Formula & Space group & Functional & Remark & Mixing energy relative to Na2Li2ZrO4 and Ag2Li2ZrO4 in the C2/m structure [meV/atom] \\
\hline
NaAgLi2ZrO4 & Cm & RPA@r2SCAN & doubtful: the cell and its end members may not have kept one structure & 0.198 \\